Formula	Space group	Case	Method	Remark	Result
the reaction Al(CH3)2Cl* → Al(CH3)2* + Cl* on Al-terminated θ-CuAl2(001) precovered with 6.8 I per nm²	-	1.46 nm² cell	harmonic transition-state theory on rev-vdW-DF2	this method missed its lab check on clean surfaces' barriers; the saddle has no imaginary mode on a rigid slab; the surface itself rearranges; any barrier to entering the layer is left out; may be too fast, as any rise to the separated fragments isn't counted	log10 of the reaction probability per collision from the gas (300 °C, if the layer doesn't block it) -7.2
gaseous IrCp(OH2)	-	name: aqua(cyclopentadienyl)iridium	binary-encounter-Bethe (BEB) theory on G0W0 levels//ωB97X-D3(BJ)	not checked against measurements; a ground state's spin is unsure	total electron-impact ionization cross section at 50 eV 25.0 Å²; total electron-impact ionization cross section at 70 eV 25.6 Å²; total electron-impact ionization cross section at 100 eV 24.5 Å²; total electron-impact ionization cross section at 200 eV 19.1 Å²; total electron-impact ionization cross section at 500 eV 11.2 Å²; total electron-impact ionization cross section at 1000 eV 6.74 Å²
N_O near the Al2O3/GaN(0001) interface	-	1.8 Å into the amorphous Al2O3 from interface 2, the N face, (000-1), of GaN against Al2O3, at a site bonded to 3 Al	TASK	one site in one model; the defect moves or rebonds away from this site; the same calculation in HSE06 missed its lab check	transition level above valence band of GaN (0/-1) 0.46 eV
the reaction AlCl2* → AlCl* + Cl* on Al/Ru-terminated RuAl(110)	-	-	RPBE//rev-vdW-DF2	this method puts whole depositions too far uphill	reaction energy (each species adsorbed separately) -0.07 eV
gas-phase reaction Pt(OH)F5 + H2O → Pt(OH)2F4 + HF	-	-	PBE0-D3(BJ)//ωB97X-D3(BJ)	the same calculation in ωB97M-V missed its lab check on activation energies; strong spin-orbit coupling is left out	transition-state enthalpy at 298 K (relative to the separated reactants, triplet path, step 1 of 2) 40.6 kJ/mol
wurtzite AlN	-	H–O defect pair (H_i–O_N), net spin 0 μB at charge +2 and 1 μB at charge +1, in a metastable form at charge +2	DD-r2SCAN	one charge is never the lowest (negative U); the pair isn't bound at some charges; the carrier changes its orbital on the way; one vibration describes it poorly; from an extrapolated curve; such barriers missed their lab check, and real ones can be far lower	classical capture barrier from the configuration-coordinate curves (electron capture at charge +2) 0.00 eV; Marcus capture barrier (electron capture at charge +2) 0.02 eV; Marcus capture barrier (hole capture at charge +1) 0.01 eV
GeSe glass	-	reaction Ge-Ge + HF → Ge-F + H-Ge of one molecule with one Ge-Ge bond, at one 2.53 Å bond picked as typical, with the attacked Ge bonded to 2 Se and 2 Ge, and the leaving Ge to 2 Se and 2 Ge at angles of 95°, 108° and 139° to the bond	rev-vdW-DF2 on r2SCAN+rVV10 geometries	barely checked against measurements; a learned potential made the glass; probably about 0.2 eV too low, to judge by coupled cluster on molecules	transition-state energy (relative to the free gas and the empty glass) 1.49 eV; activation barrier (from the molecule's lowest state beside the bond) 1.69 eV
a-GaZnO (Ga:Zn = 1:5)	-	Zn atom (bonded to 4 O; 3.68 Å from the defect) at an O vacancy (charge +2; the missing O was bonded to 1 Ga and 2 Zn; nearest metals Ga at 1.8 Å, Zn at 2.1 Å, Zn at 2.5 Å, Zn at 3.2 Å and Zn at 3.6 Å)	r²SCAN	such values missed their lab check; a learned potential made the glass	quadrupole coupling C_Q of ⁶⁷Zn -26.0 MHz; field-gradient asymmetry η 0.66
Si(100)-(2×1), with one OH and one H on each dimer, and every OH on the same side of the row	-	band of the Si-O stretch of OH bonded to Hf and Si (one mode per cell) at the reacting site before the step O-H* + O-HfCl3* → (O)2HfCl2* + HCl (earlier: HfCl4 binds at O-H and loses Cl as HCl), 1.2 nm² cell	PBEsol	not checked against measurements; rough, from few k-points	infrared intensity (per cell, summed over both in-plane directions) 100 km/mol
HCN(ads) → CH(ads) + N(ads) on NbSi2(10-12) (Si termination, Cl precoverage 3.9 nm⁻²)	-	1.53 nm² cell	harmonic transition-state theory on r2SCAN+rVV10//rev-vdW-DF2	the same calculation in rev-vdW-DF2 missed its lab check on clean surfaces' barriers; the barrier may be far too high, as the path may not begin at the reactant's lowest pose; any barrier to entering the layer is left out	log10 of the reaction probability per collision from the gas (300 °C, if the layer doesn't block it) 0.0
(110) facet of α-PdCl2	-	reaction Pd(NMe3)* + 2 Cl* → Pd vacancy + PdCl2(NMe3)(g) at a top Pd atom (originally bonded to 4 Cl), 1.55 nm² cell	HSE06-D3(BJ)//r2SCAN+rVV10	not checked against measurements; a state may be metastable	desorption energy of the etch product 4.13 eV
H2 adsorbate on the Si-terminated (011) surface of IrSi (axis setting b < a < c) precovered with 12.7 F atoms per nm²	-	1.57 nm² cell	rev-vdW-DF2	the surface itself rearranges; the layer rearranges into a lower form than its reference; an adsorbed state may be short-lived; the layer has a lower arrangement that the search missed; the search may have missed a lower arrangement of the layer; may include a further rebuilding of the surface; the layer is metastable	H-H bond length within the adsorbate 0.75 Å
oxidative addition of Si2H6 to Ir(hfac)(CO)2 in the gas phase, giving Ir(SiH3)2(hfac)(CO)2	-	hfac: hexafluoroacetylacetonate	r2SCAN-D4//ωB97X-D3(BJ)	the same calculation in ωB97M-V missed its lab check on activation energies	activation enthalpy at 298 K (from separated reactants, singlet path) 68.9 kJ/mol
GeO2/Ge(001) interface with a nearby oxygen vacancy	-	1.9 Å into the amorphous GeO2 from interface 1, total charge 0, reaction: Ge-Ge + HF → Ge-F + H-Ge	r²SCAN	one path at one site in one model; an end point may not be fully relaxed; the products have a lower arrangement; not checked against measurements	reverse barrier 1.32 eV; reaction energy (final less initial state) 0.46 eV
Ni adatom at a close-packed Nb(110) step	-	-	PBEsol	the same calculation in r2SCAN+rVV10 missed its lab check on barriers	hopping barrier on the upper terrace 0.410 eV; hopping barrier along the step's foot 0.442 eV; barrier for descending the step by a hop, from its upper edge 1.048 eV; Ehrlich-Schwoebel barrier by a hop (descent saddle less terrace saddle) 0.737 eV; barrier for descending the step by exchange, from its upper edge 0.510 eV; Ehrlich-Schwoebel barrier by exchange (descent saddle less terrace saddle) 0.199 eV
gas-phase reaction Ga(C2H5)3 + PH3 → Ga(C2H5)2(PH2) + C2H6	-	-	transition-state theory with Eckart tunneling on ωB97M-V//ωB97X-D3(BJ)	this method missed its lab check on rates	log10 of the reaction probability per collision (100 °C, high-pressure limit) -19.0; log10 of the reaction probability per collision (200 °C, high-pressure limit) -16.1; log10 of the reaction probability per collision (300 °C, high-pressure limit) -14.0; log10 of the reaction probability per collision (400 °C, high-pressure limit) -12.5
amorphous GeO2	-	one Ar atom, at one cell's lowest site, centred 2.97 Å from the nearest atom of the undisturbed glass, closest contact Ar to O 3.08 Å	r2SCAN+rVV10	not checked against measurements; a learned potential made the glass	solution energy (from the free gas, negative if bound) -0.23 eV; zero-point correction to the solution energy 0.01 eV
wurtzite OZn	P63mc	Cu replacing Zn (CuZn), net spin 2 μB at charge +1 and 1 μB at charge 0	DD-r2SCAN	such values missed their lab check	vertical emission energy if radiative (electron capture at charge +1) 1.96 eV; vertical photoionization energy (hole release from charge +1) 1.39 eV
elementary step HI_ad → H_ad + I_ad on the Mo(110) surface in the presence of 1.8 coadsorbed CH2CHCHCH2 per nm²	-	1.12 nm² cell	harmonic transition-state theory on r2SCAN+rVV10//rev-vdW-DF2	the same calculation in rev-vdW-DF2 missed its lab check on clean surfaces' barriers; the layer has a lower arrangement that the search missed; the saddle is mainly another motion than the bond's breaking	log10 of the forward rate constant in s⁻¹ (200 °C) 10.9; log10 of the forward rate constant in s⁻¹ (300 °C) 11.1; log10 of the forward rate constant in s⁻¹ (400 °C) 11.3; log10 of the backward rate constant in s⁻¹ (300 °C, per site at unit coverages) -14.1
sapphire (Al2O3)	-	Cu–N defect pair (Cu_i–N_O), charge 0, atom: N with 4 Al at 1.85 to 1.97 Å and 1 Cu at 1.92 Å, part of the defect	r²SCAN	-	Bader charge of N (ground state) -2.21 e
a-InGaZnO (In:Ga:Zn = 4:1:1)	-	O atom (bonded to 2 In and 1 Ga at 1.82 to 2.14 Å), defect-free, quenched sample 5	HSE06 on r2SCAN geometries	such values missed their lab check; a learned potential made the glass; the sign means little, as η is near 1	quadrupole coupling C_Q of ¹⁷O 4.86 MHz
Te_S/V_S complex (vacancy on the opposite side of the layer) in free-standing monolayer 2H-WS2	-	-	HSE06	not checked against measurements	binding energy (positive if they attract) (between neutral defects) -0.12 eV
second transition state in the aqueous cleavage of the Si-N bond of Si(CH3)3-NHSiH3 (a cluster model of SiCN) by two HF	-	3 further explicit waters, etchant at 1 mol/L, its parts already together, associative path; at this point: Si-N breaks	B3LYP-D4/C-PCM	-	Si-N distance (bond to the leaving group) 2.417 Å; magnitude of the imaginary frequency 65 cm-1
β-Si3N4(0001) with 6.0 OH and 6.0 NH per nm²	-	ordered monolayer of the silanetriol C11H24O3Si (O-H* + R-Si(OH)3 → O-Si(OH)2R* + H2O, R = undec-10-enyl), 2 molecules per nm², 1 per cell	optB88-vdW on rev-vdW-DF2 geometries	this kind of calculation missed its lab check; such changes were mostly too negative; the silanes aren't cross-linked	change in work function on coating (the step in the vacuum level, with no band bending) -0.35 eV